Calculated properties

Q: What does HISS give for an O vacancy with added SH near the interface of amorphous HfO2 on amorphous In2O3 (0.6 Å into the amorphous In2O3 from interface 1) (remark: one site in one model; a lower structure may be missing; the passivant doesn't stay bonded at the defect; includes a wider rearrangement of the stack; not checked against measurements)?
A: The energy gain upon attaching a gas-phase SH radical (E_F − E_VBM = 0 in amorphous In₂O₃) is 4.48 eV and the binding energy of SH relative to the free radical (Fermi energy at the centre of the band gap of amorphous In₂O₃, positive if favourable) is 3.00 eV.

Task: estimate the r2SCAN-D4//PBE0-D3(BJ) result for the gas-phase reaction ZrMe4 + H2O → ZrMe3(OH) + CH4 (remark: not checked against measurements).
Answer: reaction enthalpy ΔH_r at T = 298 K -186.0 kJ/mol

Q: What does RPBE + harmonic transition-state theory on rescaled r2SCAN geometries and vibrations give for diffusion of interstitial B in platinum (Pt) (space group Fm-3m, No. 225) (remark: the same calculation in r2SCAN missed its lab check on diffusivities; run without spin, though r2SCAN would give the crystal moments)?
A: The log10 of the diffusion coefficient in m²/s at 100 °C is -21.8, the log10 of the diffusion coefficient in m²/s at 400 °C is -14.8, the log10 of the diffusion coefficient in m²/s at 800 °C is -11.6, the Arrhenius activation energy E_a of diffusion at 400 °C is 1.17 eV and the log₁₀[D₀/(m² s⁻¹)] at 400 °C is -6.1.

Task: estimate the RPBE result for the (011) twin boundary in C54 TiSi₂ decorated with O interstitials (solute density 0.88 per nm², axis labels chosen so that a < b < c) (remark: not checked against measurements).
Answer: lowest segregation energy relative to the same kind of site in bulk TiSi₂ (negative if bound) -0.72 eV

Task: estimate the PBEsol on HSE06 geometries result for B on Si's site next to Zn on Si's site in diamond cubic Si (space group Fd-3m) (charge 0, spin 1/2, about Cs symmetry, nucleus: Si with 4 Si at 2.35 to 2.36 Å, 3.79 Å from the atom with the most spin, mean of 2 alike) (remark: the ground state is unsure; probably depends on the cell's size).
Answer: site spin magnetisation (Voronoi-cell integration) 0.014 electrons

Task: estimate the ωB97M-V//ωB97X-D3(BJ) result for the gas-phase dissociation SbCl2(OMe)⁺ → SbCl(OMe)⁺ + Cl (remark: not checked against measurements).
Answer: dissociation energy D_0 1.35 eV

Q: What does DFT-r2SCAN give for polar orthorhombic (Pca21) HfO₂ with Sc on 6.25% of the cation sites and compensating vacancies on 1.56% of the O sites ((111) film, +1% biaxial strain, Hf₃₀Sc₂O₆₃ SQS cell, single domain, axis 1 = long axis, axis 3 ∥ P (fluorite reference)) (remark: not checked against measurements)?
A: The piezoelectric coefficient e33 is -1.09 C/m², the piezoelectric coefficient e31 is -2.07 C/m², the piezoelectric coefficient e32 is -1.44 C/m², the piezoelectric coefficient e15 is -0.34 C/m² and the piezoelectric coefficient e24 is 0.60 C/m².

Task: estimate the DD-r2SCAN result for Sc on Ga's site next to a vacancy of N in wurtzite GaN (space group P63mc) (net spin 0 μB at charge +1 and 1 μB at charge 0) (remark: from an extrapolated curve; such barriers missed their lab check, and real ones can be far lower).
Answer: classical electron trapping barrier from configuration-coordinate potential energy curves, defect charge +1 before capture 0.01 eV